First-principles data

Formula; Space group; System; Method; Shortest C–Se separation, defect charge +2 [Å]; Δr(C) from the lattice site, q = +2 [Å]; Shortest C–Se separation, defect charge +1 [Å]; Δr(C) from the lattice site, q = +1 [Å]; Shortest C–Se separation, defect charge 0 [Å]; Δr(C) from the lattice site, q = 0 [Å]
tetragonal ZnMgSe2; P-4m2; magnesium-site carbon, ordered alloy; r2SCAN+rVV10; 2.05; 0.02; 1.96; 0.50; 1.71; 2.61